{"compound": "AlInBeSiN4", "space_group": "Pc", "method": "r2SCAN", "bulk modulus B [GPa]": 197}
{"compound": "W2Li3N5", "space_group": "Cmc2_1", "method": "r²SCAN+rVV10", "bulk modulus B [GPa]": 71}
{"compound": "Ta4Zr2C5", "space_group": "C2/m", "method": "r2SCAN", "bulk modulus B [GPa]": 257}
{"compound": "W18Ta4SbP", "space_group": "P4mm", "method": "PBEsol", "bulk modulus B [GPa]": 259}
{"compound": "Li2HgSiO4", "space_group": "Pmn21", "method": "r2SCAN", "bulk modulus B [GPa]": 89}
{"compound": "WHfC2", "space_group": "P6_3/mmc", "method": "r2SCAN", "bulk modulus B [GPa]": 322}
{"compound": "Nb3Bi2BaCsO12", "space_group": "Cm", "method": "r2SCAN", "bulk modulus B [GPa]": 76}
{"compound": "Sn2HgCaP2", "space_group": "P-3m1", "method": "r2SCAN", "bulk modulus B [GPa]": 24}